Computed values

Crystal; Symmetry; Method; Magnetization M [μB per atom]
Rb3 Sc2 Se6 U1; C2/m; r2SCAN+rVV10; 0.2
Ca2 O6 Re1 Ti1; P2_1/m; r2SCAN+U; 0.0
Rb1 Se8 Tl2 U3; Cm; r2SCAN+rVV10; 0.4
Cl6 K1 Pa1 Rb1; P-31c; r2SCAN+rVV10; 0.1
Br4 Cs1 Re1; Pbca; r2SCAN+rVV10; 0.0
Mn3 Ni5; Cmmm; DFT (r2SCAN); 0.7
Cl7 Cr2 Tl3; I4/mmm; r2SCAN+U+rVV10; 0.7
Bi1 C1 Sb1 Sc4; Cmcm; DFT (r2SCAN); 0.2
Cs2 Cu3 F12 Th1; C2; r2SCAN+U; 0.0
Br9 Cr2 Cs3 K1; P-3m1; r2SCAN+U+rVV10; 0.5
Gd1 Li4 O6 Sb1; C2; DFT (r2SCAN); 0.6
Mg3 Ni1 Y10; P6_3/mmc; DFT (r2SCAN); 0.0
Fe6 Ge6 Sr1; P6/mmm; DFT (r2SCAN); 0.0
Au1 Ba6 Pd2; C2/m; r2SCAN+rVV10; 0.1
Ag2 Br6 Mn1; Pnnm; r2SCAN+U+rVV10; 0.3
Co1 Mg30 O32 Sn1; P4/mmm; r2SCAN+U; 0.0
Co1 In3 Mg2; P6_3/mmc; DFT (r2SCAN); 0.0
Ba2 O6 Os1 Tl1; C2/m; DFT (r2SCAN); 0.0
Ba8 N1 Rh2; C2/m; r2SCAN+rVV10; 0.1
Ce3CuSiS7; P63; DFT (r2SCAN); 0.2
Ag1 Co2 Sc3; P4/mmm; DFT (r2SCAN); 0.0
copper aluminate (CuAl2O4); Cm; r2SCAN+U; 0.0
SrY2In2; P4/mbm; DFT (r2SCAN); 0.2
Pt6 Rh1 Sc1; P4/mmm; DFT (r2SCAN); 0.3